First-principles data

- Ga2InSb3 (P3m1): PET-MAD-S 1.6 (machine-learned potential) cell volume per atom 31 Å^3/atom